DFT results

crystal  system  method  remark  bond dissociation energy at 0 K [eV]
cleavage of the MoF4–Cl bond in gas-phase MoF4Cl  -  r2SCAN-D4//ωB97X-D3(BJ)  not checked against measurements  3.01
gas-phase dissociation PMe3 → PMe2 + CH3  -  r2SCAN-D4//ωB97X-D3(BJ)  not checked against measurements  2.82
gas-phase dissociation SiCl2(NHtBu) → SiCl2 + NHtBu  -  r2SCAN-D4//ωB97X-D3(BJ)  not checked against measurements  2.64
gas-phase dissociation dmamp → (CH3)2NCH2C(CH3)2 + O  parent molecule: 1-dimethylamino-2-methyl-2-propoxyl radical  PBE0-D3(BJ)//ωB97X-D3(BJ)  not checked against measurements  3.92
bond scission in a free CF3CH2CH3 molecule to form CF3 and C2H5  parent molecule: 1,1,1-trifluoropropane  CCSD(T)//ωB97X-D3(BJ)  not checked against measurements  4.35
gas-phase dissociation 4-ClC6H4NH2 → C6H5ClN (SMILES [NH]c1ccc(Cl)cc1) + H  parent molecule: 4-chloroaniline  CCSD(T)//ωB97X-D3(BJ)  not checked against measurements  3.86
gas-phase dissociation SbCl2(OMe) → SbCl2 + OCH3  -  CCSD(T)//ωB97X-D3(BJ)  not checked against measurements  3.22
gas-phase dissociation SiH2Et → SiHEt + H  -  PBE0-D3(BJ)//ωB97X-D3(BJ)  not checked against measurements  2.93
gas-phase dissociation MoO2Cl2(OMe2) → MoO2Cl(OMe2) + Cl  -  ωB97M-V//ωB97X-D3(BJ)  not checked against measurements  3.38
the gas-phase dissociation CrH → Cr + H  -  PBE0-D3(BJ)//ωB97X-D3(BJ)  not checked against measurements  2.07
the gas-phase dissociation NbO(NH2) → Nb(NH2) + O  -  PBE0-D3(BJ)//ωB97X-D3(BJ)  not checked against measurements  7.04
cleavage of the RhF–O bond in gas-phase RhOF  -  CCSD(T)//ωB97X-D3(BJ)  not checked against measurements; some of this molecule's thresholds have a large triples correction  4.29
bond scission in a free SiCl(NCO) molecule to form SiCl and NCO  -  B2GP-PLYP-D3(BJ)//ωB97X-D3(BJ)  not checked against measurements  4.81
gas-phase dissociation c-C4F6 → C4F5 (SMILES F[C]1C(F)=C(F)C1(F)F) + F  parent molecule: hexafluorocyclobutene  ωB97M-V//ωB97X-D3(BJ)  not checked against measurements  5.01
gas-phase dissociation SnMe → Sn + CH3  -  PBE0-D3(BJ)//ωB97X-D3(BJ)  not checked against measurements; an atom's spin-orbit lowering may be too small  2.23
gas-phase dissociation BMe2Et → BMeEt + CH3  -  CCSD(T)//ωB97X-D3(BJ)  not checked against measurements  4.39